DFT results

Formula	Symmetry	Case	observed	Theory	Remark	Theoretical band gap Eg [eV]
PdPtSe₂S₂	-	nanosheet, uniaxial strain of +1% parallel to the shortest primitive vector	-	PBE	-	1.24
ZrHfCaBaO₆	Pmmm	-	-	GW (G₀W₀@PBE)	-	5.06
Ge₂Sb₂Se₅	Cm	-	-	PBE	doubtful: the gap is so narrow that the bands may be crossed or inverted	0.14
Li2RhScO4	P-3m1	-	-	PBE	-	1.04
ordered Sn₀.₅Ge₀.₅Te	R-3m	(0001) biaxial strain, ε∥ = +1.6%, ε⊥ = 0	-	LDA	-	0.16
Ga5As3Sb2	R3m	at 2 GPa	GaAs0.6Sb0.4 (alloy, F-43m): band gap = 0.95 eV (298 K, E0 transition; flash-evaporated films and bulk samples, optical measurement)	PBEsol	-	0.00
ordered Mg₀.₅Zn₀.₅Se	R3m	pressure: 0.5 GPa	-	WC	-	1.59
Al₂PtTi	Pmc2₁	-	-	vdW-DF-C09	-	0.00